[r2SCAN+SOC] orthorhombic Mo₃W₂Ta₃ (space group Immm, orthorhombic) (remark: doubtful: it includes the strain energy of another functional's geometry): heat of formation = -0.18 eV atom⁻¹
[WC] rhombohedral TaAl₂NaO₆ (space group R3̄, rhombohedral) (remark: doubtful: it includes the strain energy of another functional's geometry): heat of formation = -2.72 eV atom⁻¹
[DFT-HSE06] hexagonal SnCu₂Sr (space group P6₃/mmc, hexagonal) (remark: doubtful: it includes the strain energy of another functional's geometry): heat of formation = -0.31 eV atom⁻¹
[SG4] rhombohedral ZrHfSe₃ (space group R3̄, rhombohedral) (remark: doubtful: it includes the strain energy of another functional's geometry): heat of formation = -1.33 eV atom⁻¹
[DFT-r2SCAN] MgAl3Sc2Cd2 (space group Immm): heat of formation = -0.27 eV atom⁻¹
[DFT-PBEsol] cubic FeWV₂ (space group Fm3̄m, cubic): heat of formation = -0.11 eV atom⁻¹
[optPBE-vdW] monoclinic Al₅Cu₃Ru₂ (space group C2/m, monoclinic) (remark: doubtful: it includes the strain energy of another functional's geometry): heat of formation = -0.38 eV atom⁻¹
[DFT-PBEsol] Al3PAs2 (space group P63mc): heat of formation = -0.47 eV atom⁻¹
[SCAN+rVV10] rhombohedral Zn₃BeTeS₃ (space group R3m, rhombohedral): heat of formation = -0.83 eV atom⁻¹
[DFT (LDA)] tetragonal Nb₂Zr₂CN (space group P4mm, tetragonal): heat of formation = -0.79 eV atom⁻¹
[r2SCAN+D3(BJ)] tetragonal Au₃BaGe (space group P4/nmm, tetragonal) (remark: doubtful: it includes the strain energy of another functional's geometry): heat of formation = -0.57 eV atom⁻¹
[mBEEF] tetragonal Rb₄CsBr₅ (space group I4/mmm, tetragonal) (remark: doubtful: it includes the strain energy of another functional's geometry): heat of formation = -2.08 eV atom⁻¹